Simulation summary

Q: What does HSE06 give for Na2BF5 (space group I41/amd)?
A: The computed bandgap is 8.7 eV.

Q: What does rVV10 give for monoclinic InSbS3 (space group C2/m, no. 12)?
A: The computed bandgap is 1.0 eV.

Task: estimate the HSE06 result for tetragonal AgCsPo (space group P4/nmm, no. 129).
Answer: computed bandgap 1.0 eV

Q: What does HSE06 give for InGaP2 (space group P-4m2) (3 + 3 superlattice)?
A: The computed bandgap is 1.8 eV.
In the lab, Ga0.5In0.5P (alloy, F-43m) shows a band gap of 1.9 eV (298 K, direct, random alloy (disordered Ga/In)).